Computed values

1. wurtzite Al0.75Sc0.25N with Be on 18.8% of the cation sites and compensating vacancies on 6.25% of the N sites, stress-free, one quasi-random Al27Sc12Be9N45 cell, single domain: r2SCAN (remark: not checked against measurements) elastic constant C11 265 GPa, elastic constant C12 130 GPa, elastic constant C13 119 GPa, elastic constant C33 180 GPa, elastic constant C44 100 GPa
2. Be-substituted wurtzite AlN, 18.8% on cation sites, with 6.25% of N sites vacant to compensate, fully relaxed, single Al39Be9N45 SQS, single domain: LDA (remark: not checked against measurements) elastic constant C11 336 GPa, elastic constant C12 130 GPa, elastic constant C13 107 GPa, elastic constant C33 312 GPa, elastic constant C44 99 GPa
3. Mg and Ta co-doped wurtzite AlN (33.3% and 16.7% of cation sites, respectively), fully relaxed, single Al24Mg16Ta8N48 SQS, single domain: r2SCAN+rVV10 (remark: not checked against measurements) elastic constant C11 284 GPa, elastic constant C12 132 GPa, elastic constant C13 113 GPa, elastic constant C33 141 GPa, elastic constant C44 96 GPa
4. polar orthorhombic Hf0.5Zr0.5O2 (space group 29) with a cation-site C fraction of 12.5%, no applied stress, random alloy modelled by one Hf14Zr14C4O64 SQS, single-domain, axis convention: 1 the longest axis, 3 parallel to P on the fluorite-referenced branch: HSE06 (remark: not checked against measurements) elastic constant C11 265 GPa, elastic constant C22 298 GPa, elastic constant C33 318 GPa, elastic constant C23 101 GPa, elastic constant C13 84 GPa, elastic constant C12 100 GPa